DFT results

DFT (PBEsol) run on A15 W, Mo_W center (12-fold site), 1 of 32 replaced finished: density of states within about 0.4 eV of the Fermi level = 0.448 states/eV per atom